Task: estimate the r2SCAN+rVV10 result for a wurtzite Al0.67Sc0.33N(0001) film sandwiched between N-terminated TiN(111) electrodes under short-circuit conditions (t = 8 cation layers, ordered zigzag chains of minority cations, TiN (B1) strained to film, monodomain, abrupt interfaces, layers numbered along +P) (remark: not checked against measurements; the electrode is strained by up to 5.6%).
Answer: layer-resolved density of states at E_F for cation layer 1 0.0099 per eV per cation, layer-resolved density of states at E_F for cation layer 2 0.0019 per eV per cation, layer-resolved density of states at E_F for cation layer 3 0.00024 per eV per cation, layer-resolved density of states at E_F for cation layer 4 5.4e-05 per eV per cation, layer-resolved density of states at E_F for cation layer 5 6.5e-05 per eV per cation and layer-resolved density of states at E_F for cation layer 6 0.00018 per eV per cation